According to RPBE//rev-vdW-DF2, the reaction Co(iPr-amd)2(g) + 7/18 (CH3)2NNH2(g) → Co(s) + 17/9 HiPr-amd(g) + 7/18 CH3NCH2(g) + 5/18 CH3CN(g) + 1/3 HCN(g) (HiPr-amd: N,N'-diisopropylacetamidine, iPr-amd: N,N'-diisopropylacetamidinate) (remark: this method missed its lab check, putting depositions too far uphill) has an electronic reaction energy ΔE_r of -1.05 eV, a Gibbs free energy change at 200 °C for gaseous reactants and products each at 1 bar of -2.50 eV, a Gibbs free energy change at 300 °C for gaseous reactants and products each at 1 bar of -2.79 eV and a Gibbs free energy change at 400 °C for gaseous reactants and products each at 1 bar of -3.07 eV. At the optB88-vdW//rev-vdW-DF2 level, the reaction Ir(CH2CHCH2)3* → Ir(CH2CHCH2)2(CH2CCH2)* + H* on Ir(111) precovered with 5.6 CO per nm² (1.61 nm² cell) (remark: the same calculation in rev-vdW-DF2 missed its lab check on clean surfaces' barriers; the barrier may be too low, as DFT didn't follow the whole path; it binds differently on the clean surface) shows a ΔΔE_TS (covered − clean, each vs. gas phase) of 0.27 eV. At the r²SCAN ΔSCF on r²SCAN+rVV10 geometries level, a surface Ti atom (bonded to 5 N, and to Cl of the adsorbate; 0.1 Å above the adsorbate-free surface's top heavy atom) beside the adsorbed product of the step TaCl5 → TaCl4* + Cl* on TiN(100) (clean surface) (coverage = 0.86/nm2) (remark: its lab check passed, but had no case like this; the product may have lower forms) shows a Ti 2p3/2 core-level shift with respect to the substrate line of 0.55 eV, a Ti 2p3/2 initial-state shift vs. the substrate line of 0.62 eV and a final-state component of the Ti 2p3/2 CLS (referenced to the substrate line) of -0.07 eV. At the LAK on r²SCAN geometries level, an In atom (bonded to 6 O at 2.04 to 2.53 Å) in amorphous In-Ga-Zn oxide (In:Ga:Zn = 3:1:1) (defect-free, quenched sample 7) (remark: such values missed their lab check, which had only other elements; a learned potential made the glass) shows a ¹¹⁵In quadrupolar coupling constant C_Q of -343 MHz. According to r²SCAN, a periodically ordered alloy containing 1 Os_Mo per 16 Mo lattice sites in molybdenum [Im-3m, No. 229] (uncharged Mo15Os ordered cell, symmetry Pm-3m, pulled along [100] under uniaxial stress) has a deformation energy ΔE at 12.5% strain in tension of 211.9 meV atom⁻¹, a deformation energy ΔE at 13.8% strain in tension of 243.6 meV atom⁻¹ and a deformation energy ΔE at 15% strain in tension of 273.5 meV atom⁻¹. At the r²SCAN level, an O atom (bonded to 2 Ga and 1 Zn; 3.54 Å from the defect) at interstitial H (charge -1; as a hydroxyl; nearest metals Zn at 2.4 Å, Zn at 2.6 Å, Zn at 2.6 Å, Zn at 2.6 Å and Zn at 2.7 Å) in amorphous oxide of Ga and Zn in the atomic ratio 1:2 (remark: not checked against measurements; a learned potential made the glass; metals trap two of the electrons, and in HSE06 such forms are almost never as stable as charge +1; includes a lasting rearrangement of the glass; without the cell's charged background, about 0.2 eV higher per unit of positive charge; with the core hole its sign may differ) shows an initial-state ΔBE(O 1s) vs. the O mean in the defect-free film of 0.10 eV and an O 1s BE shift (initial state only, same atom, defective minus pristine) of 0.25 eV. At the HISS + one-dimensional multiphonon theory with HSE06 coupling level, a Sc-for-Y substitution (ScY) in cubic yttrium sesquioxide [Ia-3, No. 206] (at the Y site with 6 O neighbors (average distance 2.28 Å), spin moment 0 μB in the 0 charge state and 1 μB in the -1 charge state) (remark: from an extrapolated curve; such values missed their lab check badly, and real capture can be far faster) shows a direct MPE electron capture cross section at 300 K (initial charge 0) of 2.9e-17 cm². According to HSE, Cd on C's site in C [Fd-3m] (net spin 3 μB at charge +1 and 2 μB at charge 0) has a donor level (+/0) above E_v of 1.60 eV and a donor level (+/0) below E_c of 3.70 eV. At the HSE06 ΔSCF on r²SCAN+rVV10 geometries level, a C atom (in C12H33HfN4; bonded to 3 H and C; one of 4 alike) of reacted Hf(NEtMe)4 (turned into C12H33HfN4 (with H from the slab, on O)) on (0001) face of beta-Si3N4 bearing 6.0 OH and 6.0 NH species per square nanometre (coverage = 0.67/nm2) (remark: not checked against measurements; the surface is metastable, as it has a lower form; other products may be lower) shows a C 1s core-level shift (CLS) relative to the C atom with 3 H and one C as nearest neighbors in the free Hf(NEtMe)4 molecule of 0.31 eV. According to r²SCAN on HSE06 geometries, Rh at an interstitial site (Rh_{i}) in gallium mononitride (charge 0, spin 1/2, about C1 symmetry, nucleus: Ga with 3 N at 1.87 to 2.23 Å and 1 Rh at 2.21 Å, 2.21 Å from the atom with the most spin) (remark: the isotropic part lacks core polarization; in a test radical the isotropic part was over 25% off the all-electron value) has a ⁶⁹Ga isotropic hyperfine coupling of 65.6 MHz and a Ga-69 dipolar hyperfine constant A_dip (A∥ = A_iso + 2A_dip) of 3.84 MHz. At the HSE level, V_O with 2 N substituting for 2 adjacent O, near the amorphous HfO2/amorphous In2O3 interface (1.3 Å deep in a-In2O3, measured from interface 1) (remark: one site in one model; the defect moves or rebonds away from this site) shows a total spin moment in charge state +6 of 0.00 Bohr magnetons. According to harmonic transition-state theory on optB88-vdW//rev-vdW-DF2, the reaction Rh(MeCp)(chd)* + O* → Rh(chd)* + cyclo[C(CH3)(O)CHCHCHCH]* on Rh(100) (chd: 1,3-cyclohexadiene) (remark: the same calculation in rev-vdW-DF2 missed its lab check on barriers; the path may rise further; only an estimate, as no saddle converged) has a lg(k_rev/s⁻¹) at 300 °C, site-normalised, unit coverages of -8.3.